Computed values

## Ca2 F5 H2 Y1 [Imm2, orthorhombic]
r2SCAN results
bulk modulus under hydrostatic pressure: 97 GPa
highest Γ-point phonon frequency without LO–TO splitting: 1143 cm^-1

## Ag1 Cs3 Ge4 [Pmmn, orthorhombic]
r²SCAN, under hydrostatic pressure results
bulk modulus under hydrostatic pressure: 16 GPa